DFT results

Compound; Symmetry; System; Functional; Remark; Defect formation energy [eV]
S2SeZn3; Cm; neutral Zn vacancy (V_Zn) (site 5 of 6), 36-atom supercell, referenced to the pure elements; PBEsol; -; 3.58
wurtzite AlN; P6_3mc; neutral Al interstitial (Al_i), biaxially strained by +1% in the (0001) plane, supercell of 36 atoms, aluminum-rich; AM05; doubtful: it includes the strain energy of another functional's geometry; 9.71
AsBrSb4Te4; -; neutral Te vacancy (V_Te) (site 2 of 4) in a sheet, 20-atom supercell, referenced to the pure elements; r2SCAN; doubtful: it includes the strain energy of another functional's geometry; 1.22
C6Si5Sn; P3m1; neutral C interstitial (C_i), 36-atom supercell, referenced to the pure elements; SevenNet-l3i5 (machine-learned potential); -; 3.05
cubic Br6Cs2Sn; -; neutral Cs vacancy (V_Cs), 36-atom supercell, referenced to the pure elements; PBE; doubtful: it includes the strain energy of another functional's geometry; 4.93
LiPS3; C2/m; neutral P-on-Li antisite, 30-atom cell, from the pure elements; PBEsol; doubtful: it includes the strain energy of another functional's geometry; 3.45
Al4AsP2Sb; R3m; neutral As-on-Al antisite (As_Al) (next to 4 P), 32-atom supercell, referenced to the pure elements; PET-MAD-S 1.6 (machine-learned potential); -; 2.71
In3Ga2AlN6; Cm; neutral Ga vacancy (site 1 of 2), 36-atom cell, from the pure elements; PBE; -; 6.94